Q: What does r²SCAN give for IrBiP [P2_1/c] (remark: doubtful: the gap is so narrow that the bands may be inverted)?
A: The conduction-band effective mass is 0.23 m_0.

Q: What does GGA-PBEsol give for MgPb2Sn3Te6 [C2/m]?
A: The conduction-band effective mass is 0.19 m_0.

Task: estimate the r²SCAN result for RbSnInF6 [P1] (remark: doubtful).
Answer: conduction-band effective mass 1.04 m_0

Task: estimate the r²SCAN result for NaAg3TiS4 [P-43m] (remark: doubtful).
Answer: conduction-band effective mass 1.90 m_0

Q: What does DFT-LDA give for InGaSe2 [Pmn21]?
A: The conduction-band effective mass is 0.16 m_0.

Task: estimate the GGA-PBEsol result for SrMg2Si2O7 [Imm2].
Answer: conduction-band effective mass 0.40 m_0

Task: estimate the EV93 result for InB4PAs4 [I-4].
Answer: conduction-band effective mass 0.37 m_0

Task: estimate the GGA-PBEsol result for TaRuAs [F-43m].
Answer: conduction-band effective mass 0.25 m_0